DFT results

In the lab, unstrained MgF2 (P42/mnm) shows an optical gap of 11.8 eV (single crystal). Calculations on fluorite MgF2 [Fm-3m] (ε_[110] = -3%, uniaxial) with PBE0@PBE yield a calculated bandgap of 9.18 eV.